When Al3InP4 (P-43m) (+1% uniaxial strain along [001], other dimensions held) is calculated with B3LYP, the computed minimum direct band gap is 3.024 eV. When ordered Hf0.75Zr0.25S2 (C2/m) (+3% [001] uniaxial strain, lateral dimensions fixed) is calculated with HSE06@PBE, the computed minimum direct band gap is 1.852 eV.